Calculated properties

According to r²SCAN+rVV10, a surface C atom (bonded to 3 Si, and to Si of the adsorbate; 0.1 Å above the adsorbate-free surface's top heavy atom) beside reacted SiMe3(NMe2) (split into C4H12NSi (on C and Si) and CH3 (on Si)) on bare 4H-SiC(11-20) (coverage 0.93 per nm²) (remark: other products may be lower) has a shortest C–Si bond of 1.84 angstrom, a distance from C to its farthest bonded Si neighbor of 1.95 angstrom and a substrate–adsorbate bond distance d(C–Si) of 1.88 angstrom.
According to rev-vdW-DF2, the reaction Cu(dmap)2(g) + 3 AlH(CH3)2(g) → CuAl(s) + 2 Al(CH3)3(g) + 2 Hdmap(g) + 1/2 H2(g) (Hdmap: 1-dimethylamino-2-propanol, dmap: 1-dimethylamino-2-propoxide) (remark: this method missed its lab check, putting depositions too far uphill) has an electronic energy change of the reaction, ΔE of -3.30 eV, a Gibbs reaction energy at 200 °C, all gases at 1 bar each of -3.35 eV, a Gibbs reaction energy at 300 °C, all gases at 1 bar each of -3.42 eV and a Gibbs reaction energy at 400 °C, all gases at 1 bar each of -3.47 eV.